Computed values

surface dissociation of OH* to H* + O* on Ir(111) precovered by oxygen (9.7 atoms nm⁻²), simulation cell of 1.03 nm² in the surface plane
functional: r2SCAN+rVV10//rev-vdW-DF2
remark: not checked against measurements; the layer rearranges into a higher form than its reference, and a lower one may exist; the search may have missed a lower arrangement of the layer
surface reaction energy ΔE, each adsorbate in its own cell: 0.73 eV

the reaction Ti(HN(CH3)2)(NH2)(Cp)* → Ti(NH2)(Cp)* + HN(CH3)2* on N/Ti-terminated TiN(100)
functional: r2SCAN+rVV10//rev-vdW-DF2
remark: this method puts whole depositions too far uphill
surface reaction energy ΔE, each adsorbate in its own cell: -0.40 eV

CH₂CHO(a) → CH₂CO(a) + H(a) on the Mo(110) facet
functional: rev-vdW-DF2
remark: not checked against measurements
surface reaction energy ΔE, each adsorbate in its own cell: -0.27 eV

the reaction Al(MeCp)(CH3)2* → Al(MeCp)(CH3)* + CH3* on Al/Sc-terminated Al3Sc(111)
functional: RPBE//rev-vdW-DF2
remark: this method puts whole depositions too far uphill
surface reaction energy ΔE, each adsorbate in its own cell: -0.01 eV

bare Cu(111), reaction 2 C6H5S* → (C6H5S)2 at a full inhibitor layer of benzenethiol (bound by PhSH → C6H5S* + ½ H2; 5.4 per nm²), 1.48 nm² cell
functional: RPBE//r2SCAN+rVV10
remark: r2SCAN+rVV10 missed its lab check on layers' densities and losses
energy change of reaction, with the gaseous product released from the surface: -2.46 eV

hydrogen-terminated Si(001)-2×1 surface, reaction H* + H* → H2(g) (recombinative desorption) at the two atoms of one dimer (Si-H and C-H), 2.36 nm² slab cell
functional: r2SCAN+rVV10
remark: not checked against measurements
ΔE to the non-interacting products (reaction energy): 2.28 eV
reaction energy to the adsorbed products, before desorption: 2.25 eV
energy cost of desorbing the gaseous product from the surface: 0.03 eV

bond cleavage in Mo(NH₃)(OH)* yielding MoO(NH₃)* and H* on the Mo/N-terminated (001) facet of β-phase Mo₂N
functional: optB88-vdW//rev-vdW-DF2
remark: this method puts whole depositions too far uphill
surface reaction energy ΔE, each adsorbate in its own cell: -0.65 eV

amorphous Al₂O₃ with 7.2×10¹⁴ OH/cm², reaction O-H* + SiMe2(NMe2)2 → O-SiMe2(NMe2)* + HNMe2 (SiMe2(NMe2)2 = bis(dimethylamino)dimethylsilane), lateral cell area: 1.11 nm²
functional: r2SCAN+rVV10
remark: not checked against measurements; one patch of a glass that a learned potential made; the slab has a lower form
reaction energy from the separated reactants to the separated products: -1.11 eV

amorphous SiO2 with 4.1 OH per nm², reaction O-H* + O-Zr(NMe2)3* → (O)2Zr(NMe2)2* + HNMe2 (later ligand exchange; following O-H* + Zr(NMe2)4 → O-Zr(NMe2)3* + HNMe2; the grafted Zr is bonded to one O of the surface), 1.45 nm² cell
functional: HSE06-D3(BJ)//r2SCAN+rVV10
remark: not checked against measurements; may be largely strain; one patch of a glass that a learned potential made; other bonds change too
ΔE to the non-interacting products (reaction energy): -0.88 eV
reaction energy to the adsorbed products, before desorption: -1.66 eV
energy cost of desorbing the gaseous product from the surface: 0.78 eV

reaction Co(Cp)* → Co(cyclo[CCHCHCHCH])* + H* on Co/Si-terminated CoSi(100)
functional: r2SCAN+rVV10//rev-vdW-DF2
remark: this method puts whole depositions too far uphill; the slab's lower magnetic state isn't used
surface reaction energy ΔE, each adsorbate in its own cell: 0.63 eV

dissociation of adsorbed C₂H₂ into 2 adsorbed CH on the Si-terminated TaSi₂(10-12) surface
functional: r2SCAN+rVV10//rev-vdW-DF2
remark: not checked against measurements
surface reaction energy ΔE, each adsorbate in its own cell: -0.52 eV

CNC(CH₃)NC(a) → CNC(CH₂)NC(a) + H(a) on the Co(0001) facet
functional: optB88-vdW//rev-vdW-DF2
remark: not checked against measurements
surface reaction energy ΔE, each adsorbate in its own cell: 0.64 eV

Ru(0001) (clean surface), reaction Ti(NMe2)4 → C8H23N4Ti* + H* (by C-H scission; Ti(NMe2)4 = tetrakis(dimethylamido)titanium), lateral cell area: 1.01 nm²
functional: rev-vdW-DF2//r2SCAN+rVV10
remark: not checked against measurements
E(adsorbed products) − E(separated reactants): -3.58 eV

CH₃NHCCH₂(a) → CH₂CNHCH₂(a) + H(a) on the Rh(111) facet
functional: r2SCAN+rVV10//rev-vdW-DF2
remark: not checked against measurements; the slab's lower magnetic state isn't used
surface reaction energy ΔE, each adsorbate in its own cell: -0.17 eV

Si(001)-(2×1), bare except at the reaction site, reaction SiCl2* → SiCl* + Cl* (decomposition of an adsorbed fragment; the group's Cl moves to a surface Si atom that is bonded to its site) bridging neighbouring atoms of two dimers in one row (Si and Si), 2.36 nm² slab cell
functional: RPBE//r2SCAN+rVV10
remark: not checked against measurements; a state with two lone dangling bonds may have a lower, spin-polarized form
reaction energy ΔE: -0.32 eV

fragmentation of adsorbed CH₂NH into CH₂ and NH adspecies on Si-terminated t-MoSi₂(112)
functional: rev-vdW-DF2
remark: not checked against measurements
surface reaction energy ΔE, each adsorbate in its own cell: -0.66 eV